KCdCl3 (potassium cadmium trichloride) (Imma) / PBEsol / calculated largest E_g near the Fermi energy 2.326 eV / calculated ε(lowest unoccupied) − ε(highest occupied) 2.326 eV
BaGa3Al4 (P4/mmm), neutral Ga vacancy (8-fold site), 32-atom cell / r2SCAN / average displacement of first-nearest-neighbor atoms away from the defect site -0.180 Å / largest displacement of a host atom 0.189 Å
MgSi2O5 (Cmcm), (001) slab, 4.8 Å thick / MS0 / VBM depth below vacuum 7.3 eV
Ba2LaHfO6 (C2/m) / AM05 / density of states within about 0.4 eV of the Fermi energy 0.922 states/eV per atom
rock-salt ScS (Fm-3m), Na substituting for Sc, 1 in 16 / SOGGA / substitution energy 1.0 eV
Ta5Mo2 (C2/m) / PBEsol / average volume per atom 17 Å³/atom
Y4SiSeS2 (P2/m), N-on-S substitution (NS) (site 1 of 2), doped with 12.5% nitrogen / HSE03 / density of states within about 0.4 eV of the Fermi energy 0.272 states/eV per atom
MgScPt (Pnma), neutral Pt-site vacancy (VPt), pure-element reservoirs, 24-atom supercell / PET-OMAD-S (machine-learned potential) / defect formation enthalpy ΔH_f 2.9 eV
ScZr4N5, (110) thin film, ~10 Å thick ({210} of the parent cubic lattice), outermost N replaced by P / HSE06 / vacuum work function 4.3 eV
SrY4In5 (P4/mmm), (110) slab, 8.0 Å thick / WC / vacuum work function 3.2 eV
MnFe7 (Cmmm), (100) slab, 6.9 Å thick / HSE12s (remark: doubtful) / vacuum work function 3.4 eV
Y3Ni7Ge4 (C2/m) / r2SCAN-L / density of states within about 0.4 eV of the Fermi energy 0.696 states/eV per atom
PdAs2O6 (palladium metaarsenate) (P-31m), (11-20) slab, 7.3 Å thick / r2SCAN / electron affinity χ 6.4 eV
Sc5GaN6 (P4/mmm) / rSCAN (remark: doubtful: it includes the strain energy of another functional's geometry) / formation enthalpy -1.8 eV per atom
Zr3Fe (P4/mmm) / PET-OMat-S (machine-learned potential) / incompressibility 102 GPa
Zr2AlSi2, (100) thin film, around 8 Å in thickness, indices relative to the ordered structure's axes, outermost Al exchanged for In / HSE06 / density of states within about 0.2 eV of the Fermi energy 0.469 states/eV per atom
HfB12 (Fm-3m), (001) surface, 3.7 Å film / r2SCAN / surface formation energy 3.9 J/m^2
BaRh2Sb (R-3m), (10-10) slab, 3.9 Å thick / EV93 / vacuum work function 2.5 eV
MnP-type platinum silicide, Li-on-Pt substitution (LiPt), site fraction 1/16 / r2SCAN / lattice constant a 5.578 Å / b lattice parameter 3.579 Å / lattice parameter c 5.999 Å / doped-site bond distance d_avg, averaged over the 10 nearest neighbours 2.625 Å / lattice volume change on a per-atom basis -0.686 %
Ca2MnI6, S-on-I substitution (SI) in a sheet, site fraction 1/24 / r2SCAN / lattice constant a 7.570 Å / height difference Δz between the highest and lowest atoms 3.633 Å / doped-site bond distance d_avg, averaged over the 3 nearest neighbours 2.596 Å / relative change in area per atom -1.295 %
LiP (lithium monophosphide) (P21/c) / r2SCAN / shortest interatomic distance 2.207 Å
LaNiSiN (P4/nmm) / PBEsol / density of states within about 0.2 eV of the Fermi energy 0.492 states/eV per atom / Hill-averaged shear modulus G_H 71.07 GPa / Hill-averaged Young's modulus 184.3 GPa / c11 213.3 GPa / c12 106.5 GPa / c13 111.1 GPa
MoSiGe (Cmmm) / r2SCAN / density of states within about 0.4 eV of the Fermi energy 0.140 states/eV per atom
RuB (ruthenium monoboride) (P63/mmc), (10-10) slab, 9.8 Å thick / HSE06 / calculated E_g 0.0 eV
FePt4 (I4/m), (100) slab, 9.2 Å thick / HSE12s / net spin moment 1.1 μ_B/atom
Zr6AgIn (Pm-3), Ga-on-In substitution (GaIn), site fraction 1/4 / r2SCAN / lattice constant a 5.571 Å / doped-site bond distance d_avg, averaged over the 12 nearest neighbours 3.079 Å / lattice volume change on a per-atom basis -0.968 %
Ni3Cu4 (I4/mmm), neutral Cu-site vacancy (VCu) (site 2 of 2), 35-atom simulation cell, Ni-rich chemical potentials / MACE-MPA-0 (machine-learned potential) / defect formation enthalpy ΔH_f 1.3 eV
Y2IrAuC (P4/mmm) / r2SCAN+SOC / formation enthalpy -0.8 eV per atom
Mo2Ru3Si3Ge2 (P2/m), neutral Ru-site vacancy (VRu) (next to 2 Ge, 2 Mo, 4 Ru and 6 Si), 30-atom supercell / HISS / density of states within about 0.4 eV of the Fermi energy 0.390 states/eV per atom
CoPt3 (I4/mmm) / PBEsol+DMFT / long-time d-shell moment in the paramagnet (maximum over sites) 1.510 μ_B / highest instantaneous on-site magnetic moment of the d electrons 1.872 μ_B
zinc-blende gallium phosphide, Na-on-Ga substitution (NaGa), doped with 6.25% sodium / PBEsol (remark: doubtful: the moment doesn't fit the electron count, so bands are partly filled on this k-mesh) / net spin magnetic moment per cell 0.889 μ_B / largest atomic spin magnetic moment 0.088 μ_B
La2NiAgZn (P21/m), (010) slab, 4.5 Å thick / PBEsol / density of states within about 0.2 eV of the Fermi energy 0.893 states/eV per atom